Simulation summary

Sn at the Σ3 (111)[1-10] symmetric tilt grain boundary of bcc W, solute coverage of one atom per 0.70 nm² / RPBE (remark: only its sign in r2SCAN was checked against measurements) / Δ(2γ_int) per solute atom in the Rice-Wang model, solute in the as-cleaved position (negative = embrittling): -1.84 eV
OSG network (SiCOH) of composition Si32C16O48H32 whose bridging units are 25% CH2, reaction Si-O + H2S → Si-SH + H-O of one molecule with one Si-O bond, empty glass, r(Si–O) = 1.62 Å, one bond chosen for a low product energy, attacked SiO_4, leaving OSi_2, angle to the bond 131° / r2SCAN+rVV10 (remark: the glass is a bond-switching model) / Bader atomic charge Q of the attacked silicon centre: 3.27 e / atoms-in-molecules (AIM) net charge of the leaving oxygen: -1.64 e